slab model of the orthorhombic Pca21 HfO<sub>2</sub> (011) surface (free-standing, 6 cation layers), polar along c, 1×2 lateral cell, O²⁻ excess on the positive face and equal deficit on the negative face, each 1 per 74 Å² by one-shot HSE06 on r2SCAN+rVV10 orbitals and geometries (remark: not checked against measurements; the k-mesh can miss a band edge) => ionization energy I at the face with positive polarization charge 6.02 eV, VBM depth below the vacuum level of the negative polar face 6.67 eV, electron affinity of the positive polar surface 1.79 eV, E<sub>vac</sub> − E<sub>CBM</sub> at the negative polar face 2.45 eV, computed bandgap energy (counting any surface states) 4.22 eV
slab model of the orthorhombic Pca21 Hf<sub>0.5</sub>Zr<sub>0.5</sub>O<sub>2</sub> (010) surface (free-standing, 6 cation layers), clean slab, biaxial strain of -3%, polar axis along c, alternating Hf/Zr layers by r2SCAN+rVV10 (remark: not checked against measurements; the k-mesh can miss a band edge) => energy from the valence band maximum to the vacuum level (average of both surfaces) 7.63 eV, electron affinity χ (two-surface average) 3.54 eV, computed bandgap energy (counting any surface states) 4.09 eV
a free-standing (101) film of 8 cation layers cut from polar orthorhombic (Pca21) ZrO2, polar axis c, with 2 × (F⁻ added on the positive face and O replaced by F on the negative face) per 37 Å² cell by HSE06 on r2SCAN+rVV10 geometries (remark: this method missed its lab check; the k-mesh can miss a band edge) => IP (bulk VBM, P⁺ surface) 8.37 eV, E<sub>vac</sub> − E<sub>VBM</sub>(bulk) at the negative polar surface 6.49 eV